Simulation summary

a shorted capacitor of polar (Pca21) Hf0.5Zr0.5O2 (001) between Si-ended CoSi2(001) electrodes, 8 cation planes thick, ordered alloy, fluorite-type CoSi2 strained to fit the film, abrupt single-domain model, polarization counted from cubic fluorite, with 1/2 H added for each outermost cation at its top interface, polarized toward the top interface, at the interface that the polarization points away from by r²SCAN+rVV10 (remark: not checked against measurements; the electrode is strained by up to 5.1%) -> areal density of Hf(film)–Si(electrode) contacts 11.4 per nm², shortest contact distance between film Hf and electrode Si atoms 3.20 Å, mean interfacial bond length between film Hf and electrode Si 3.30 Å